Relaxed structures from a DFT study of Mn on Ga's site at the Ga core of the Lomer edge dislocation in GaAs (F-43m)

They can include metastable forms and reference structures, such as a clean host or a free molecule. Learned potentials proposed many of the starting structures, and made any amorphous part.

The defect in the dipole's cell (As280Ga279Mn, net moment 4 μB), relaxed in r2SCAN:
560
Lattice="19.9079 -20.1493 -2.0116 19.9108 20.1493 1.9971 0 0 16.0337" pbc="T T T"
Ga 19.937 -18.007 -0.009
As 22.029 -16.576 -0.013
As 18.064 -16.511 -0.008
Ga 20.44 -12.252 -0.01
Ga 24.437 -12.301 -0.015
Ga 16.544 -12.137 -0.005
Ga 12.63 -11.973 -0.002
As 26.517 -10.9 -0.014
As 18.532 -10.752 -0.007
As 22.458 -10.823 -0.013
As 10.615 -10.667 0
As 14.636 -10.672 -0.004
Ga 8.628 -6.666 0.003
Ga 12.6 -6.662 0
Ga 16.496 -6.555 -0.005
Ga 20.369 -6.476 -0.009
Ga 24.379 -6.474 -0.012
Ga 28.468 -6.386 -0.013
Ga 32.58 -6.384 -0.013
As 10.61 -5.351 0.007
As 6.724 -5.213 0.003
As 14.502 -5.21 -0.001
As 18.357 -5.033 -0.007
As 22.32 -5.029 -0.009
As 26.357 -4.98 -0.012
As 34.689 -4.978 -0.013
As 30.523 -4.86 -0.013
Ga 9.38 -1.202 0.022
Ga 11.826 -1.206 0.009
Ga 5.525 -0.832 -0.02
Ga 15.677 -0.807 -0.005
Ga 1.522 -0.746 -0.003
Ga 19.695 -0.739 -0.008
Ga 23.731 -0.699 -0.009
Ga 37.311 -0.7 -0.015
Ga 27.819 -0.622 -0.01
Ga 33.225 -0.622 -0.013
As 19.54 -19.406 1.996
Ga 22.257 -15.151 1.989
Ga 18.288 -15.095 1.996
As 24.358 -13.765 1.982
As 20.328 -13.676 1.993
As 16.474 -13.515 1.999
Ga 18.53 -9.357 1.996
Ga 22.457 -9.374 1.99
Ga 26.502 -9.407 1.988
Ga 10.614 -9.324 2.004
Ga 14.627 -9.325 2
As 8.605 -8.009 2.006
As 12.622 -8.007 2.002
As 16.578 -7.926 1.998
As 20.474 -7.902 1.994
As 24.467 -7.936 1.991
As 28.512 -7.885 1.991
Ga 10.62 -4.015 2.01
Ga 6.833 -3.845 2.006
Ga 14.383 -3.845 2.002
Ga 18.16 -3.619 1.996
Ga 22.132 -3.596 1.995
Ga 26.221 -3.523 1.993
Ga 34.823 -3.522 1.991
Ga 30.523 -3.366 1.992
As 8.786 -2.501 2.011
As 12.433 -2.491 2.007
As 5.103 -2.205 2.005
As 16.112 -2.202 1.998
As 20.052 -2.146 1.997
As 24.061 -2.119 1.995
As 36.982 -2.119 1.99
As 28.223 -2.025 1.994
As 32.821 -2.025 1.992
Mn 8.336 1.931 1.98
Ga 13.078 1.964 2
Ga 4.044 2.09 1.998
Ga 17.201 2.106 1.998
Ga 21.203 2.148 1.997
Ga 25.134 2.206 1.996
Ga 35.916 2.206 1.99
Ga 28.793 2.682 1.995
Ga 32.258 2.683 1.994
As 10.742 3.124 1.994
As 6.237 3.386 1.977
As 15.037 3.478 1.999
As 19.118 3.588 1.998
As 23.077 3.639 1.998
As 26.773 3.935 1.996
As 34.278 3.937 1.993
As 30.526 4.28 1.995
Ga 8.607 7.693 1.996
Ga 12.646 7.719 1.998
Ga 16.717 7.867 1.998
Ga 20.707 7.903 1.998
Ga 24.599 8.011 1.997
Ga 28.512 8.175 1.997
As 10.619 9.232 1.997
As 14.638 9.268 1.998
As 18.693 9.339 1.998
As 22.613 9.401 1.998
As 26.505 9.476 1.998
Ga 24.64 13.594 1.998
Ga 16.762 13.68 1.998
Ga 20.769 13.675 1.998
As 18.818 15.122 1.997
As 22.778 15.114 1.998
Ga 19.941 -18.005 3.999
As 22.036 -16.57 3.996
As 18.066 -16.51 4.001
Ga 20.44 -12.252 3.997
Ga 24.439 -12.302 3.987
Ga 16.544 -12.137 4.003
Ga 12.63 -11.973 4.006
As 26.517 -10.9 3.991
As 18.532 -10.752 4
As 22.459 -10.824 3.991
As 10.615 -10.666 4.008
As 14.636 -10.671 4.004
Ga 8.629 -6.665 4.009
Ga 12.601 -6.663 4.006
Ga 16.497 -6.555 4.002
Ga 20.37 -6.476 3.998
Ga 24.38 -6.475 3.996
Ga 28.468 -6.386 3.995
Ga 32.58 -6.384 3.995
As 10.612 -5.354 4.008
As 6.724 -5.214 4.008
As 14.503 -5.211 4.003
As 18.358 -5.034 4
As 22.321 -5.029 3.998
As 26.357 -4.98 3.996
As 34.688 -4.978 3.996
As 30.523 -4.86 3.996
Ga 9.371 -1.207 4.018
Ga 11.816 -1.205 4.005
Ga 5.546 -0.824 4.027
Ga 15.675 -0.808 4.002
Ga 1.529 -0.743 4.007
Ga 19.695 -0.74 4.002
Ga 23.731 -0.699 4
Ga 37.313 -0.699 3.994
Ga 27.819 -0.622 3.998
Ga 33.226 -0.622 3.996
As 7.675 0.533 3.973
As 13.488 0.546 3.993
As 3.658 0.684 4.003
As 17.562 0.698 4.001
As 21.592 0.746 4.001
As 25.626 0.817 4.001
As 35.421 0.819 3.994
As 29.281 1.344 3.999
As 31.768 1.346 3.998
Ga 10.677 4.627 3.99
Ga 6.415 4.858 3.972
Ga 14.851 4.915 4.004
Ga 18.896 5.011 4.002
Ga 22.857 5.055 4.002
Ga 26.683 5.308 4
Ga 34.371 5.309 3.997
Ga 30.527 5.58 3.999
As 8.598 6.179 3.991
As 12.68 6.228 4.01
As 16.81 6.417 4.005
As 20.822 6.481 4.003
As 24.669 6.635 4.002
As 28.518 6.841 4.001
As 32.535 6.842 3.999
Ga 10.619 10.736 4.001
Ga 14.645 10.755 4.003
Ga 18.688 10.783 4.003
Ga 22.612 10.795 4.002
Ga 26.514 10.822 4.002
As 16.678 12.221 4.003
As 24.564 12.224 4.002
As 12.629 12.269 4.002
As 20.669 12.252 4.002
Ga 22.975 16.528 4.001
Ga 19.004 16.554 4.002
As 21.081 18 4
As 19.546 -19.405 6.004
Ga 18.287 -15.093 6.005
Ga 22.254 -15.146 5.999
As 20.325 -13.674 6.002
As 24.346 -13.748 5.995
As 16.472 -13.513 6.008
Ga 18.53 -9.357 6.004
Ga 22.458 -9.374 5.997
Ga 26.502 -9.407 5.996
Ga 10.615 -9.323 6.012
Ga 14.627 -9.325 6.009
As 8.605 -8.008 6.013
As 12.623 -8.007 6.01
As 16.578 -7.926 6.006
As 20.474 -7.903 6.001
As 24.467 -7.937 5.999
As 28.511 -7.884 5.999
Ga 10.623 -4.019 6.011
Ga 6.841 -3.853 6.013
Ga 14.386 -3.847 6.006
Ga 18.162 -3.621 6.004
Ga 22.133 -3.597 6.003
Ga 26.222 -3.524 6.001
Ga 34.823 -3.522 6
Ga 30.523 -3.366 6
As 8.792 -2.509 6.016
As 12.438 -2.495 6.003
As 5.101 -2.223 6.017
As 16.115 -2.205 6.003
As 20.053 -2.147 6.005
As 24.061 -2.119 6.003
As 36.983 -2.118 5.999
As 28.223 -2.025 6.002
As 32.821 -2.025 6
Ga 8.156 1.853 5.993
Ga 13.046 1.916 6.002
Ga 4.045 2.09 6.003
Ga 17.184 2.102 6.005
Ga 21.196 2.147 6.005
Ga 25.131 2.206 6.005
Ga 35.917 2.207 5.999
Ga 28.792 2.683 6.003
Ga 32.258 2.684 6.002
As 10.62 3.092 5.995
As 6.236 3.447 5.999
As 14.998 3.467 6.006
As 19.104 3.586 6.006
As 23.072 3.639 6.006
As 26.771 3.935 6.005
As 34.279 3.937 6.002
As 30.525 4.281 6.003
Ga 8.605 7.693 5.993
Ga 12.647 7.722 6.01
Ga 16.717 7.868 6.009
Ga 20.707 7.903 6.007
Ga 24.599 8.012 6.006
Ga 28.512 8.176 6.005
As 10.618 9.231 6.004
As 14.638 9.27 6.01
As 18.693 9.34 6.008
As 22.613 9.401 6.006
As 26.505 9.477 6.006
Ga 24.641 13.594 6.006
Ga 16.762 13.68 6.007
Ga 20.769 13.675 6.006
As 18.818 15.122 6.006
As 22.778 15.113 6.005
Ga 19.943 -18.004 8.008
As 22.038 -16.568 8.005
As 18.068 -16.51 8.008
Ga 24.433 -12.292 8.001
Ga 20.437 -12.25 8.006
Ga 16.541 -12.135 8.012
Ga 12.629 -11.971 8.015
As 26.513 -10.895 8.002
As 18.53 -10.75 8.009
As 22.454 -10.818 8.003
As 10.614 -10.664 8.017
As 14.634 -10.669 8.015
Ga 8.633 -6.666 8.018
Ga 12.602 -6.665 8.015
Ga 16.498 -6.556 8.01
Ga 20.371 -6.477 8.006
Ga 24.38 -6.476 8.005
Ga 28.467 -6.387 8.004
Ga 32.578 -6.384 8.004
As 10.615 -5.354 8.015
As 6.726 -5.218 8.017
As 14.505 -5.213 8.01
As 18.36 -5.035 8.008
As 22.322 -5.031 8.007
As 26.357 -4.98 8.005
As 34.688 -4.978 8.004
As 30.522 -4.86 8.004
Ga 9.399 -1.233 8.02
Ga 11.835 -1.229 8.015
Ga 5.543 -0.827 8.015
Ga 15.681 -0.816 8.009
Ga 1.532 -0.744 8.014
Ga 19.695 -0.741 8.009
Ga 23.73 -0.699 8.008
Ga 37.316 -0.699 8.002
Ga 27.819 -0.622 8.007
Ga 33.227 -0.622 8.004
As 7.738 0.519 8.021
As 13.487 0.534 8.008
As 3.667 0.691 8.012
As 17.56 0.698 8.009
As 21.59 0.746 8.009
As 25.625 0.817 8.009
As 35.423 0.819 8.003
As 29.281 1.344 8.007
As 31.768 1.346 8.006
Ga 10.621 4.617 7.998
Ga 6.404 4.897 8.001
Ga 14.834 4.909 8.009
Ga 18.888 5.01 8.01
Ga 22.854 5.056 8.01
Ga 26.681 5.309 8.009
Ga 34.37 5.31 8.006
Ga 30.525 5.581 8.008
As 8.584 6.199 8.005
As 12.654 6.209 8.008
As 16.798 6.412 8.011
As 20.817 6.48 8.011
As 24.667 6.635 8.01
As 28.517 6.842 8.01
As 32.534 6.843 8.008
Ga 10.616 10.736 8.009
Ga 14.644 10.756 8.013
Ga 18.688 10.783 8.012
Ga 22.612 10.794 8.01
Ga 26.514 10.822 8.011
As 16.678 12.221 8.012
As 24.564 12.223 8.01
As 12.628 12.268 8.011
As 20.669 12.251 8.01
Ga 22.969 16.52 8.013
Ga 19.004 16.554 8.01
As 21.083 18 8.008
As 19.545 -19.405 10.012
Ga 18.287 -15.094 10.013
Ga 22.253 -15.145 10.01
As 20.325 -13.673 10.01
As 24.345 -13.746 10.005
As 16.472 -13.514 10.016
Ga 18.529 -9.356 10.014
Ga 22.456 -9.372 10.009
Ga 26.502 -9.406 10.01
Ga 10.615 -9.322 10.022
Ga 14.624 -9.322 10.02
As 8.606 -8.006 10.024
As 12.62 -8.002 10.023
As 16.577 -7.925 10.016
As 20.473 -7.901 10.011
As 24.466 -7.937 10.01
As 28.511 -7.884 10.008
Ga 10.623 -4.025 10.024
Ga 6.842 -3.858 10.023
Ga 14.392 -3.854 10.017
Ga 18.164 -3.623 10.013
Ga 22.134 -3.598 10.011
Ga 26.222 -3.524 10.01
Ga 34.824 -3.522 10.008
Ga 30.523 -3.366 10.009
As 8.793 -2.515 10.019
As 12.443 -2.506 10.02
As 5.109 -2.219 10.017
As 16.117 -2.208 10.014
As 20.053 -2.147 10.013
As 24.061 -2.119 10.012
As 36.984 -2.118 10.006
As 28.223 -2.025 10.01
As 32.822 -2.025 10.008
Ga 8.184 1.91 10.009
Ga 13.052 1.91 10.014
Ga 4.049 2.094 10.015
Ga 17.182 2.101 10.013
Ga 21.194 2.147 10.013
Ga 25.13 2.206 10.013
Ga 35.918 2.208 10.007
Ga 28.792 2.682 10.012
Ga 32.258 2.683 10.01
As 10.619 3.102 10.013
As 6.236 3.461 10.009
As 14.996 3.468 10.015
As 19.101 3.586 10.014
As 23.071 3.639 10.014
As 26.77 3.935 10.013
As 34.279 3.937 10.01
As 30.525 4.28 10.011
Ga 8.602 7.704 10.013
Ga 12.635 7.71 10.014
Ga 16.711 7.865 10.015
Ga 20.705 7.903 10.015
Ga 24.598 8.012 10.015
Ga 28.511 8.177 10.014
As 10.616 9.233 10.014
As 14.63 9.262 10.015
As 18.689 9.337 10.015
As 22.612 9.401 10.015
As 26.504 9.477 10.016
Ga 24.641 13.591 10.015
Ga 16.762 13.682 10.015
Ga 20.767 13.672 10.015
As 18.819 15.123 10.014
As 22.777 15.108 10.015
Ga 19.941 -18.005 12.017
As 22.035 -16.569 12.013
As 18.066 -16.51 12.016
Ga 20.438 -12.251 12.015
Ga 24.435 -12.295 12.013
Ga 16.543 -12.136 12.02
Ga 12.629 -11.973 12.023
As 26.516 -10.898 12.014
As 18.53 -10.751 12.018
As 22.455 -10.82 12.013
As 10.615 -10.666 12.025
As 14.635 -10.671 12.022
Ga 8.632 -6.665 12.031
Ga 12.599 -6.659 12.03
Ga 16.497 -6.556 12.021
Ga 20.37 -6.477 12.016
Ga 24.379 -6.475 12.014
Ga 28.467 -6.387 12.013
Ga 32.579 -6.384 12.012
As 10.609 -5.345 12.036
As 6.727 -5.214 12.03
As 14.504 -5.211 12.025
As 18.358 -5.034 12.018
As 22.321 -5.03 12.016
As 26.357 -4.98 12.014
As 34.688 -4.978 12.012
As 30.522 -4.86 12.013
Ga 9.402 -1.229 12.019
Ga 11.838 -1.228 12.022
Ga 5.539 -0.827 12.017
Ga 15.682 -0.816 12.019
Ga 1.53 -0.745 12.023
Ga 19.695 -0.741 12.017
Ga 23.73 -0.699 12.016
Ga 37.315 -0.699 12.011
Ga 27.819 -0.622 12.015
Ga 33.226 -0.622 12.013
As 7.736 0.519 11.997
As 13.488 0.536 12.022
As 3.665 0.692 12.02
As 17.56 0.698 12.018
As 21.59 0.746 12.017
As 25.624 0.817 12.017
As 35.422 0.819 12.011
As 29.281 1.344 12.016
As 31.768 1.346 12.014
Ga 10.62 4.619 12.026
Ga 6.402 4.901 12.015
Ga 14.834 4.91 12.02
Ga 18.888 5.01 12.018
Ga 22.853 5.055 12.018
Ga 26.681 5.309 12.017
Ga 34.37 5.31 12.014
Ga 30.525 5.581 12.016
As 8.583 6.201 12.019
As 12.653 6.209 12.02
As 16.798 6.412 12.019
As 20.817 6.479 12.019
As 24.667 6.634 12.018
As 28.517 6.841 12.017
As 32.533 6.843 12.015
Ga 10.616 10.737 12.02
Ga 14.644 10.755 12.016
Ga 18.686 10.781 12.018
Ga 22.612 10.794 12.019
Ga 26.515 10.823 12.02
As 16.678 12.221 12.017
As 20.667 12.249 12.018
As 24.565 12.224 12.02
As 12.628 12.268 12.019
Ga 22.971 16.521 12.017
Ga 19.005 16.553 12.018
As 21.085 18.001 12.016
As 19.537 -19.406 14.02
Ga 18.287 -15.095 14.021
Ga 22.255 -15.149 14.02
As 24.35 -13.755 14.014
As 20.326 -13.675 14.019
As 16.473 -13.515 14.024
Ga 18.53 -9.357 14.023
Ga 22.457 -9.373 14.018
Ga 26.502 -9.407 14.018
Ga 10.615 -9.324 14.03
Ga 14.626 -9.325 14.027
As 8.605 -8.009 14.033
As 12.621 -8.006 14.03
As 16.577 -7.926 14.025
As 20.473 -7.902 14.02
As 24.466 -7.936 14.018
As 28.512 -7.885 14.017
Ga 10.623 -4.01 14.046
Ga 6.841 -3.847 14.037
Ga 14.386 -3.847 14.029
Ga 18.162 -3.62 14.022
Ga 22.132 -3.597 14.02
Ga 26.222 -3.524 14.018
Ga 34.823 -3.523 14.016
Ga 30.523 -3.366 14.017
As 8.789 -2.489 14.03
As 12.439 -2.489 14.038
As 5.096 -2.223 14.016
As 16.114 -2.204 14.026
As 20.052 -2.146 14.022
As 24.061 -2.119 14.02
As 36.982 -2.119 14.014
As 28.223 -2.025 14.019
As 32.821 -2.025 14.017
Ga 8.152 1.867 14.02
Ga 13.046 1.916 14.027
Ga 4.044 2.091 14.027
Ga 17.184 2.102 14.022
Ga 21.195 2.147 14.022
Ga 25.131 2.206 14.022
Ga 35.917 2.207 14.015
Ga 28.792 2.682 14.02
Ga 32.257 2.683 14.019
As 10.617 3.095 14.031
As 6.231 3.456 14.016
As 14.998 3.467 14.024
As 19.103 3.586 14.022
As 23.072 3.639 14.022
As 26.771 3.935 14.021
As 34.278 3.937 14.018
As 30.525 4.28 14.02
Ga 8.604 7.695 14.033
Ga 12.646 7.723 14.018
Ga 16.716 7.868 14.021
Ga 20.707 7.903 14.022
Ga 24.599 8.012 14.022
Ga 28.512 8.176 14.022
As 10.618 9.232 14.024
As 14.638 9.27 14.019
As 18.692 9.339 14.023
As 22.613 9.4 14.022
As 26.505 9.476 14.023
Ga 24.641 13.593 14.026
Ga 16.761 13.679 14.022
Ga 20.766 13.671 14.021
As 18.817 15.122 14.021
As 22.776 15.108 14.019
As 7.662 0.528 16.022
As 13.49 0.549 16.039
As 3.648 0.686 16.028
As 17.563 0.699 16.027
As 21.592 0.746 16.026
As 25.626 0.817 16.026
As 35.419 0.819 16.019
As 29.281 1.344 16.024
As 31.768 1.346 16.023
Ga 10.675 4.629 16.038
Ga 6.403 4.872 16.043
Ga 14.85 4.915 16.026
Ga 18.895 5.011 16.027
Ga 22.857 5.055 16.027
Ga 26.682 5.308 16.025
Ga 34.37 5.309 16.022
Ga 30.526 5.58 16.024
As 8.595 6.181 16.032
As 12.679 6.229 16.018
As 16.809 6.417 16.025
As 20.822 6.481 16.027
As 24.669 6.634 16.026
As 28.518 6.841 16.026
As 32.534 6.842 16.024
Ga 10.618 10.737 16.028
Ga 14.645 10.755 16.027
Ga 18.688 10.783 16.027
Ga 22.611 10.794 16.027
Ga 26.514 10.821 16.028
As 16.678 12.221 16.027
As 24.564 12.222 16.028
As 12.629 12.269 16.028
As 20.669 12.251 16.027
Ga 22.964 16.518 16.021
Ga 19.002 16.552 16.026
As 21.079 17.999 16.023
